{"compound": "initially unpassivated NiAl(110) with iodine adsorbed to an areal density of 8.7 atoms/nm²", "system": "surface area of 0.92 nm² per cell", "method": "r2SCAN+rVV10", "remark": "a rebuilt layer, which a real surface needn't reach", "mean Bader charge before the modification (lifted surface Al bonded to 4 I of the added atoms) [e]": 1.51, "mean Bader charge after the modification (lifted surface Al bonded to 4 I of the added atoms) [e]": 2.18}
{"compound": "gas-phase reaction Hf(CH3O)(MeCp)2(CH3) + SiH3NHSiH3 → Hf(N(SiH3)2)(CH3O)(MeCp)2 + CH4", "system": "second reactant: a molecular model of an imide bridge; surface modeled: silicon nitride", "method": "PBE0-D3(BJ)//ωB97X-D3(BJ)", "remark": "not checked against measurements", "activation enthalpy at 298 K (from separated reactants, singlet path) [kJ/mol]": 74.7}
{"compound": "the gas-phase reaction TaF4(NiPr2) → TaHF4 + iPrN=CMe2", "method": "PBE0-D3(BJ)", "remark": "not checked against measurements; the saddle lies below the separated products", "activation enthalpy at 298 K (one step) [kJ/mol]": 174.9, "activation entropy at 298 K and 1 bar (one step) [J/(mol K)]": -12}
{"compound": "bare W(110)", "system": "MoO2Cl2 adsorbed on a full inhibitor layer of butylphosphonic acid (bound by BuPO3H2 → PC4H10O3* + ½ H2; 5.4 per nm²), 1.48 nm² cell", "method": "r2SCAN+rVV10", "remark": "not checked against measurements; the adsorbed precursor is ionized, so this holds only at about one per cell", "molecular adsorption energy (negative if bound) [eV]": -1.10}
{"compound": "Si–Ge oxidation reaction between HO2⁻ and the SiHF2–GeH3 molecular cluster model of SiGe in aqueous solution", "system": "microsolvated by 3 additional H2O, c(etchant) = 1 mol/L, oxidation in multiple steps", "method": "ωB97M-V/C-PCM//B3LYP-D4", "remark": "this method missed its lab check", "Gibbs energy of the reactant complex relative to the separated reactants (25 °C) [kJ/mol]": 16.9, "Gibbs energy of the intermediate relative to the separated reactants (adduct, 25 °C) [kJ/mol]": -62.6, "Gibbs energy of the second transition state relative to the separated reactants (Ge-O forms, Si-Ge breaks, O-O breaks and H transfer, 25 °C) [kJ/mol]": -24.2, "Gibbs energy of the product complex relative to the separated reactants (25 °C) [kJ/mol]": -526.6}
{"compound": "CH2CH adsorbed on Al-terminated θ-CuAl2(001)", "method": "optB88-vdW//rev-vdW-DF2", "remark": "the same calculation in rev-vdW-DF2 missed its lab check", "formation energy (against CH4(g) and H2(g)) [eV]": 1.24}
{"compound": "complex formation equilibrium [Bi(H2O)8]³⁺ + HPO4²⁻ ⇄ [Bi(H2PO4)(OH)(H2O)4]⁺ + 3 H2O in aqueous medium", "system": "ligand, in any protonation state: phosphate", "method": "PBE0-D3(BJ)/SMD//B3LYP-D4 with no outer waters", "remark": "the same calculation in ωB97M-V/SMD missed its lab check; the method's mean absolute error on like measurements is 8.8 log units", "log10 of the binding constant at 25 °C": 23.1}
{"compound": "hexagonal lanthana", "space_group": "P-3m1", "system": "C atom occupying an O lattice site, charge -1, spin 1/2, on the O site with 6 La at a mean 2.73 Å, about D3d symmetry, nucleus: La with 6 O at 2.39 to 2.78 Å and 1 C at 2.73 Å, 2.73 Å from the atom with the most spin, mean of 6 alike", "method": "HSE06", "net spin on the atom (in its Voronoi cell) [electrons]": 0.021, "net s spin on the atom (in its PAW sphere) [electrons]": 0.001, "net p spin on the atom (in its PAW sphere) [electrons]": 0.005, "net d spin on the atom (in its PAW sphere) [electrons]": 0.005, "net f spin on the atom (in its PAW sphere) [electrons]": 0.004}
{"compound": "wurtzite gallium nitride", "system": "Sb atom occupying a N lattice site, charge +1, spin 1/2, about C1 symmetry, nucleus: Ga with 3 N at 1.93 Å and 1 Sb at 2.40 Å, 2.4 Å from the atom with the most spin", "method": "PBEsol on HSE06 geometries", "remark": "the isotropic part lacks core polarization", "isotropic ⁶⁹Ga hyperfine coupling a [MHz]": -30.8, "axial ⁶⁹Ga hyperfine coupling b (A∥ = a + 2b) [MHz]": -1.76}
{"compound": "gas-phase dissociation CoMe(CO)3 → CoMe(CO)2 + CO", "method": "ωB97M-V//ωB97X-D3(BJ)", "remark": "not checked against measurements; the double hybrid and the other functionals disagree; a ground state's spin is unsure", "bond dissociation energy at 0 K [eV]": 0.78}
{"compound": "unsupported (100) nanosheet comprising 6 cationic layers of orthorhombic Pca21-HfO2", "system": "polar along c, each face carrying 1 NH3 per 25 Å² surface cell", "method": "HSE06 on r2SCAN+rVV10 geometries", "remark": "not checked against measurements; sensitive to the arrangement of H; the k-mesh can miss a band edge", "ionisation energy (face with the higher vacuum level) [eV]": 6.61, "ionisation energy (face with the lower vacuum level) [eV]": 5.37, "electron affinity (face with the higher vacuum level) [eV]": 1.86, "electron affinity (face with the lower vacuum level) [eV]": 0.63, "calculated band gap (counting any surface states) [eV]": 4.74}
{"compound": "wurtzite CoO(0001) with 5.7 bridging OH per nm² (a model of cobalt's native oxide)", "system": "reaction pyridine → C5H4N* + H* (by C-H scission), 1.40 nm² cell, gas at 10 Pa", "method": "transition-state theory on optB88-vdW//r2SCAN+rVV10", "remark": "r2SCAN+rVV10 missed its lab check on sticking probabilities; a by-product's leaving isn't counted; a lower path may exist; includes a rearrangement of the surface; other bonds change too; the product can fall back, so it assumes a further step that takes 1 s; this method nearly closes the oxide's gap", "log10 of the net rate per site in s⁻¹, ignoring competing reactions (150 °C)": -3.5, "log10 of the net rate per site in s⁻¹, ignoring competing reactions (250 °C)": -4.7, "log10 of the net rate per site in s⁻¹, ignoring competing reactions (350 °C)": -6.0, "log10 of the net rate per site in s⁻¹, ignoring competing reactions (450 °C)": -6.9}